DFT results

Q: What does PBE+U give for AgAuNi2F7 [Imma]?
A: The net moment is 0.02 μB/atom.

Task: estimate the DFT (PBE) result for a nanosheet of MoSTe (using the HfSTe cell parameters) (remark: doubtful).
Answer: net moment 0.66 μB/atom

Q: What does DFT (PBEsol) give for NiPtCoMn [Pmmm]?
A: The net moment is 1.09 μB/atom.

Task: estimate the DFT-LDA result for AlFeBi2O6 [R3] ((0001)-plane biaxial strain: +1.5%).
Answer: net moment 0.50 μB/atom

Q: What does DFT (PBEsol) give for Ag3CuCo2Sn2 [Amm2] (+1.5% uniaxial strain along [100])?
A: The net moment is 0.30 μB/atom.

Task: estimate the TPSS result for RuTiO4 [P21/c] (shear strain of +3.38% between the [001] and [010] directions).
Answer: net moment 0.18 μB/atom

Q: What does r2SCAN meta-GGA give for Ni3TlF7 [Imma]?
A: The net moment is 0.00 μB/atom.

Task: estimate the DFT (PBE) result for VRb4S4 [P-43m] ((110) in-plane biaxial strain of +2%, no out-of-plane cell relaxation).
Answer: net moment 0.11 μB/atom

Q: What does DFT (PBE) give for a sheet of Hf2VSe6 (+1% biaxial strain in its plane)?
A: The net moment is 0.13 μB/atom.

Task: estimate the r2SCAN meta-GGA result for Li2CuF4 [P21/c].
Answer: net moment 0.14 μB/atom

Q: What does WC give for VLaO3 [Pm-3m] (remark: not the ground state; doubtful)?
A: The net moment is 0.11 μB/atom.

Q: What does r2SCAN meta-GGA give for Mn2Co2BaO8 [C2/m]?
A: The net moment is 0.00 μB/atom.